DFT results

According to PET-OMat-S (machine-learned potential), FeCu4S4 in I-42m (P = 1.5 GPa) has a lowest zone-centre optic mode frequency (negative when imaginary) of 75.45 1/cm.
At the PET-OMat-S (machine-learned potential) level, RhPt in I41/amd shows a lowest zone-centre optic mode frequency (negative when imaginary) of 120.1 1/cm.
According to LDA, Ru2AlGa in P4/mmm has a lowest zone-centre optic mode frequency (negative when imaginary) of 95.83 1/cm.
At the SevenNet-0 (machine-learned potential) level, Mg2CdPt3Zn2 in Immm shows a lowest zone-centre optic mode frequency (negative when imaginary) of 55.76 1/cm.
At the r2SCAN level, Cd2HgZnS4 in R3m shows a lowest zone-centre optic mode frequency (negative when imaginary) of 24.70 1/cm.
According to HSE06, NiPtCuAl in Pmmm (in the AgPtCuAl lattice) (remark: doubtful) has a lowest zone-centre optic mode frequency (negative when imaginary) of 90.72 1/cm.
According to PBEsol, RaGaO6I in P312 has a lowest zone-centre optic mode frequency (negative when imaginary) of 77.32 1/cm, an average high-frequency dielectric constant of 3.522 and a mean long-wavelength refractive index of 1.877.
At the r2SCAN level, NaGaAs in C2/m (P = 1.5 GPa) shows a lowest zone-centre optic mode frequency (negative when imaginary) of 84.75 1/cm.
At the HSE06 level, TiRhCu in C2/c ((010)-plane biaxial strain: +4.5%, cell clamped out of plane) shows a lowest zone-centre optic mode frequency (negative when imaginary) of 38.87 1/cm.
At the r2SCAN level, K5AuAs2 in R-3m shows a lowest zone-centre optic mode frequency (negative when imaginary) of 48.30 1/cm.
At the PBE0+SOC level, BiGaF6 in R-3 (ε_biax = +0.5% in the (11-20) plane) shows a lowest zone-centre optic mode frequency (negative when imaginary) of 72.14 1/cm.
At the PBEsol level, Sr2TlIO6 in R3 shows a lowest zone-centre optic mode frequency (negative when imaginary) of 60.62 1/cm, an average high-frequency dielectric constant of 4.273, a mean long-wavelength refractive index of 2.067 and a birefringence (ne − no) of -0.031.
According to GFN1-xTB (tight binding), In2Ga3AlP6 in P-4m2 has a lowest zone-centre optic mode frequency (negative when imaginary) of 50.00 1/cm.
According to r2SCAN, CsKS2 in Imm2 has a lowest zone-centre optic mode frequency (negative when imaginary) of 73.11 1/cm.
At the PET-OMat-S (machine-learned potential) level, InBPAs in Pmm2 shows a lowest zone-centre optic mode frequency (negative when imaginary) of 85.50 1/cm.
According to LDA, hcp elemental cadmium in P63/mmc (uniaxial strain ε = -1.5% along [11-20]) has a lowest zone-centre optic mode frequency (negative when imaginary) of 41.55 1/cm.